DFT results

When La2Fe17 (No. 166) is calculated with r2SCAN meta-GGA, the mass density is 7.45 g/cc, the decomposition energy (negative if stable) is 81 meV per atom, the cohesive energy per atom is 4.51 eV per atom and the density of states at the Fermi energy is 0.65 per eV per atom.
When ScTh2PS4 (No. 55) is calculated with r2SCAN meta-GGA, the mass density is 6.22 g/cc, the decomposition energy (negative if stable) is 119 meV per atom, the cohesive energy per atom is 5.92 eV per atom and the density of states at the Fermi energy is 0.06 per eV per atom.
We ran r2SCAN+rVV10 on LaMn2O5(OH) (No. 8) and found that its mass density is 5.22 g/cc and its cohesive energy per atom is 5.45 eV per atom.
When BeV2O6 (I4/mmm) is calculated with r2SCAN meta-GGA, the mass density is 1.68 g/cc and the cohesive energy per atom is 5.91 eV per atom.
When La2PdSi3 (No. 191) is calculated with r2SCAN meta-GGA, the mass density is 5.88 g/cc, the decomposition energy (negative if stable) is -82 meV per atom, the cohesive energy per atom is 5.31 eV per atom and the density of states at the Fermi energy is 0.52 per eV per atom.
When LiSrLaF6 (No. 143) is calculated with r2SCAN+rVV10, the mass density is 5.00 g/cc, the decomposition energy (negative if stable) is 43 meV per atom and the cohesive energy per atom is 5.58 eV per atom.
When calcium carbonate (CaCO3) (No. 19) is calculated with r2SCAN meta-GGA, the mass density is 2.73 g/cc, the decomposition energy (negative if stable) is 9 meV per atom and the cohesive energy per atom is 6.07 eV per atom. Experiment gives CaCO3 (R-3c) a density of 2.7 g/cm³ (298 K) and a cohesive energy of 5.916 eV per atom.
When CaCuP (No. 194) is calculated with r2SCAN meta-GGA, the mass density is 4.07 g/cc, the cohesive energy per atom is 4.12 eV per atom and the density of states at the Fermi energy is 0.04 per eV per atom.
We ran r2SCAN meta-GGA on zircon dysprosium orthovanadate and found that its mass density is 5.80 g/cc and its decomposition energy (negative if stable) is -203 meV per atom.
When NaB2F7 (P21) (no spin) is calculated with DFT (PBE), the mass density is 2.03 g/cc and the cohesive energy per atom is 5.06 eV per atom.
We ran r2SCAN meta-GGA on rhodium(IV) fluoride (RhF4) (No. 43) and found that its mass density is 4.73 g/cc and its cohesive energy per atom is 3.44 eV per atom.
When LiZnGe (No. 187) is calculated with r2SCAN meta-GGA, the mass density is 4.99 g/cc, the decomposition energy (negative if stable) is -7 meV per atom, the cohesive energy per atom is 2.58 eV per atom and the density of states at the Fermi energy is 0.15 per eV per atom.